Within RPBE, a Si dangling bond (backed by three C) near the interface of nitrided SiO2 on the polar faces of 4H-SiC (0.7 Å into the 4H-SiC from interface 1, the Si face, (0001), of 4H-SiC against nitrided SiO2, total charge 0, reaction: Si• + H2S → Si-SH + H) (remark: one path at one site in one model; the bonds that change differ from those named; not checked against measurements) is found to have an initial-state energy relative to the isolated neutral dangling bond and gas-phase H<sub>2</sub>S of 1.58 eV.

Within HISS, a N3≡Ga• dangling bond near the SiO<sub>2</sub>/Al<sub>0.25</sub>Ga<sub>0.75</sub>N polar-face interfaces (0.6 Å into the Al0.25Ga0.75N from interface 1, the metal face, (0001), of Al0.25Ga0.75N against SiO2, total charge 0, reaction: among the atoms of Ga• + H2S, a step that breaks Ga-O and S-H and forms Al-S, Ga-O and O-H) (remark: one path at one site in one model; not checked against measurements) is found to have an initial-state energy relative to the isolated neutral dangling bond and gas-phase H<sub>2</sub>S of -0.41 eV and an E<sub>FS</sub> relative to neutral DB + H<sub>2</sub>S(g) of -0.49 eV.